Simulation summary

gaseous [TaCl5]2 (name: tantalum pentachloride dimer) was studied in ωB97M-V//ωB97X-D3(BJ) (remark: not checked against measurements), where its vertical ionization energy equals 11.07 eV, its adiabatic ionization energy equals 9.85 eV, its vertical electron affinity equals 2.94 eV, its electron affinity E(optimized neutral) − E(optimized anion) equals 3.29 eV and its vertical detachment energy of the anion equals 3.65 eV. AlPt (P213, no. 198) was studied in PBEsol + non-self-consistent spin-orbit coupling on rescaled r2SCAN geometries (remark: not checked against measurements), where its bulk Sharvin conductance per unit area in the [1-21] direction at 300 K equals 0.201 ×10¹⁵ S/m².